## clean GaAs(001)-c(4×4)β, strained by −3.0% in its plane, neutral Sb atom on As's site, 1.20 nm² cell
RPBE//r2SCAN+rVV10 results
remark: r2SCAN+rVV10 missed its lab check
layer-8-to-surface segregation energy, negative if favored: -0.89 eV
segregation energy from the eighth atomic layer to the second atomic layer (a fourfold site next to two anions) (negative if favourable): -0.42 eV
segregation energy from the eighth atomic layer to the second atomic layer (a threefold site next to one anion) (negative if favourable): -0.54 eV
segregation energy from layer 8 to layer 4, negative if favorable: -0.16 eV
E_seg(8→6) (negative = favourable): 0.01 eV

## clean GaAs(001)-c(4×4)β, strained by +3.0% in its plane, neutral C atom on As's site, 1.35 nm² cell
HSE06-D3(BJ)//r2SCAN+rVV10 results
remark: r2SCAN+rVV10 missed its lab check; may include the trapping of the dopant's carrier
layer-8-to-surface segregation energy, negative if favored: -0.27 eV
segregation energy from the eighth atomic layer to the second atomic layer (a fourfold site next to two anions) (negative if favourable): -0.46 eV
segregation energy from the eighth atomic layer to the second atomic layer (a threefold site next to one anion) (negative if favourable): -0.33 eV
E_seg(8→6) (negative = favourable): 0.00 eV